DFT results

crystal; symmetry; functional; K0 [GPa]
VNbLi₂S₄; P6̄m2; r²SCAN; 85